Calculated properties

- Mo3S2Se3Te (space group Cm): PET-OMAD-S+D3(BJ) (machine-learned potential) bulk modulus 73 GPa
- CoNi2Zn (space group I4/mmm): SOGGA (remark: doubtful: it includes the strain energy of another functional's geometry) formation energy -0.05 eV/atom
- tetragonal LaSi2TaO8 (space group I-4): r2SCAN+rVV10 calculated widest gap near the Fermi level 3.557 eV, calculated gap between filled and empty levels 3.557 eV
- triclinic ordered Rb4Si0.5Ge0.5O4 (space group P1): MACE-MPA-0 (machine-learned potential) bulk modulus 33 GPa